At the r²SCAN+U level, Cs2MgMnF6 (P-6m2) shows a mass per unit volume of 4.61 g/cm³ and a decomposition energy ΔEd (compound minus competing phases) of 11 meV atom⁻¹.
When TlMnCl3 (phase not stated) is measured, the density is 4.76 g/cm³ (immersion in toluene). According to r²SCAN+U, thallium manganese chloride (TlMnCl3) (Pnma) has a mass per unit volume of 4.80 g/cm³ and a decomposition energy ΔEd (compound minus competing phases) of 9 meV atom⁻¹.
According to r2SCAN, AcPtAl (P4/nmm) has a mass per unit volume of 10.33 g/cm³, a decomposition energy ΔEd (compound minus competing phases) of 85 meV atom⁻¹, a cohesive energy Ec of 5.29 eV atom⁻¹ and a D(EF) of 0.59 per eV per atom.
According to rev-vdW-DF2, InSeTeTl (Fmmm) has a mass per unit volume of 7.08 g/cm³ and a decomposition energy ΔEd (compound minus competing phases) of 12 meV atom⁻¹.
According to r²SCAN+rVV10, Be11SiB2C4 (Pmmn) has a mass per unit volume of 2.48 g/cm³, a decomposition energy ΔEd (compound minus competing phases) of 44 meV atom⁻¹ and a cohesive energy Ec of 5.23 eV atom⁻¹.
According to PBE, Ba3Sb3U (R3c) has a mass per unit volume of 6.36 g/cm³, a decomposition energy ΔEd (compound minus competing phases) of 84 meV atom⁻¹, a cohesive energy Ec of 3.65 eV atom⁻¹ and a D(EF) of 0.25 per eV per atom.
At the r²SCAN+rVV10 level, InNaSe2 (R-3m) shows a mass per unit volume of 5.19 g/cm³, a decomposition energy ΔEd (compound minus competing phases) of -63 meV atom⁻¹ and a cohesive energy Ec of 3.31 eV atom⁻¹.
At the r²SCAN+rVV10 level, chromium niobate (CrNbO4) (Cmmm) shows a mass per unit volume of 5.38 g/cm³, a decomposition energy ΔEd (compound minus competing phases) of 34 meV atom⁻¹ and a cohesive energy Ec of 6.39 eV atom⁻¹.
According to r²SCAN+rVV10, Ta3NiSe (P4/mmm) has a mass per unit volume of 13.28 g/cm³, a decomposition energy ΔEd (compound minus competing phases) of 81 meV atom⁻¹, a cohesive energy Ec of 6.91 eV atom⁻¹ and a D(EF) of 0.53 per eV per atom.
According to r2SCAN, sodium stannate (Na2SnO3) (C2/m) has a mass per unit volume of 4.90 g/cm³, a decomposition energy ΔEd (compound minus competing phases) of -107 meV atom⁻¹ and a cohesive energy Ec of 4.25 eV atom⁻¹.
At the PBE level, Cs2SiTe3 (C2/m) shows a mass per unit volume of 3.76 g/cm³, a decomposition energy ΔEd (compound minus competing phases) of 57 meV atom⁻¹ and a cohesive energy Ec of 2.86 eV atom⁻¹.
At the r²SCAN+rVV10 level, PbRbS3Tl3 (P21/m) shows a mass per unit volume of 6.83 g/cm³, a decomposition energy ΔEd (compound minus competing phases) of 6 meV atom⁻¹ and a cohesive energy Ec of 3.19 eV atom⁻¹.